r2SCAN meta-GGA gives Si substituting for Cu in stannite Cu2HgSnSe4 in I-42m (1 in 8) a substitutional energy of 2.29 eV.
DFT (PBEsol) gives a Mn dopant on a Sc site ($\mathrm{Mn_{Sc}}$) (site 1 of 3) in Sc$_{5}$IrZn$_{4}$ intermetallic in #123 (on 1 of 20 sublattice sites) a substitutional energy of 1.25 eV.
DFT (PBEsol) gives the barium copper oxide BaCuO$_{4}$ in #2 (remark: doubtful) a m$_{e}$* of 2.32 m_e.
HISS gives a (001) slab of V$_{4}$Rh intermetallic in #12 (7.9 Å slab) a DOS within ~0.2 eV of E$_{F}$ of 0.633 states/eV per atom.
HSE12 predicts that a Nb dopant on a Ta site ($\mathrm{Nb_{Ta}}$) in TaV$_{2}$ Laves phase in #227 (on 1 of 8 sublattice sites) has a DOS within ~0.4 eV of E$_{F}$ of 0.997 states/eV per atom.
Stillinger-Weber (force field) gives the cadmium mercury telluride Cd$_{2}$HgTe$_{3}$ in #36 an enthalpy of mixing ΔH$_{mix}$ from the P63mc end members HgTe and CdTe of 0.009 meV per atom.
r2SCAN+D3(BJ)-ATM gives a P dopant on a N site ($\mathrm{P_{N}}$) (site 1 of 4) in scandium aluminum nitride Sc$_{7}$AlN$_{8}$ in #47 (on 1 of 16 sublattice sites) a substitutional energy of 3.25 eV.
HISS predicts that a (100) slab of rubidium sodium manganese fluoride Rb$_{2}$NaMnF$_{6}$ in #139 (11.7 Å slab) has a net spin moment of 0.40 μB/atom.
DFT (PBEsol) gives a Ba dopant on an Y site ($\mathrm{Ba_{Y}}$) (site 2 of 3) in B-type Y$_{2}$O$_{3}$ (on 1 of 12 sublattice sites) a substitutional energy of 5.13 eV.
AM05 predicts that a (100) slab of Sc$_{2}$Pd$_{2}$Ga intermetallic in #71 (6.4 Å slab) (remark: doubtful: it includes the strain energy of another functional's geometry) has a specific surface energy of 1.62 J m⁻².
DFT (PBEsol) predicts that Si substituting for As in YPt5As in P4/mmm (1 in 4) has a DOS within ~0.4 eV of E$_{F}$ of 0.225 states/eV per atom.
HSE06 hybrid DFT gives a (100) slab of Ir$_{5}$Pt intermetallic in #65 (5.8 Å slab) a computed bandgap of 0.00 eV.
r2SCAN meta-GGA gives an As dopant on an O site ($\mathrm{As_{O}}$) (site 1 of 3) in barium titanium vanadium oxide BaTiV$_{2}$O$_{8}$ in #12 (on 1 of 32 sublattice sites) a computed width of the largest electronic gap close to E$_{F}$ of 1.194 eV and a computed gap between the highest occupied and lowest unoccupied levels of 0.000 eV.
OFR2 gives Mg$_{8}$SiGe$_{3}$O$_{16}$ in #6 a m$_{h}$* (harmonic average over directions) of 2.217 m_e.
r2SCAN meta-GGA predicts that Cu substituting for Ni in ScMnNi4 in F-43m (1 in 16) has a unit-cell parameter a of 6.739 Å, a doped-site bond distance d$_{avg}$, averaged over the 6 nearest neighbours of 2.392 Å and an atomic volume change ΔΩ/Ω$_{0}$ of 0.426 %.
vdW-DF3-opt2 gives YTiVIr$_{2}$ intermetallic in #22 an average volume per atom of 18.4 Å³ per atom.
r2SCAN meta-GGA gives a (010) film of barium iridium oxide Ba$_{3}$IrO$_{6}$ (thickness ≈ 12 Å, indices referred to the ordered cell, Se substituted for the outermost O) a computed bandgap of 0.00 eV.
r2SCAN meta-GGA gives a (010) slab of barium calcium molybdenum oxide Ba$_{2}$CaMoO$_{6}$ in #12 (8.8 Å slab) a computed min. direct gap of 2.231 eV.
DFT-LDA predicts that a (11$\bar{2}$0) slab of titanium indium tin carbide Ti$_{4}$InSnC$_{2}$ in #187 (6.2 Å slab) has a computed bandgap of 0.00 eV.
DFT (PBEsol) gives the neutral Ga vacancy ($\mathrm{V_{Ga}}$) in Ta$_{2}$IrGa$_{3}$ intermetallic in #194 (36 atoms per supercell, pure elements as reference) a ΔE$_{f}$ of 1.47 eV.
DFT (PBEsol) gives Hg substituting for Ag in LiAgAl2Se4 in I-42m (1 in 5) a substitutional energy of 1.20 eV.
r2SCAN meta-GGA predicts that a Ge dopant on an Al site ($\mathrm{Ge_{Al}}$) in indium aluminum telluride InAlTe$_{3}$ in #9 (on 1 of 6 sublattice sites) has a computed width of the largest electronic gap close to E$_{F}$ of 0.418 eV and a computed gap between the highest occupied and lowest unoccupied levels of 0.000 eV.
N12 predicts that neutral antisite Se on the Hg sublattice ($\mathrm{Se_{Hg}}$) in HgZn$_{2}$Se$_{2}$Te in #156 (24 atoms per supercell, pure elements as reference) (remark: doubtful: it includes the strain energy of another functional's geometry) has a ΔE$_{f}$ of 1.68 eV.
r2SCAN+rVV10 predicts that a (100) slab of yttrium indium selenide Y$_{4}$InSe$_{3}$ in #139 (8.7 Å slab) has a specific surface energy of 0.81 J m⁻².